Computed values

Crystal & Space group & System & Functional & Remark & Valence band maximum below the vacuum level [eV] \\
\hline
3R-MoSSe & R3m, #160 & two-dimensional crystal, 1L & SCAN & doubtful & 5.45 \\
Mg2SnZn3S3Se3 & P31m & (10-10) surface, 6.0 Å film & DFT-LDA & - & 5.05 \\
ordered W$_{0.5}$Mo$_{0.5}$Se$_{2}$ & C2/m, #12 & two-dimensional crystal, N = 2 layers & r2SCAN+D3(BJ) & - & 5.25 \\
La$_{2}$GaAlO$_{6}$ & R$\bar{3}$, #148 & (11$\bar{2}$0) surface plane, 8.1 Å thick film & PBE+D3(BJ) & - & 6.20 \\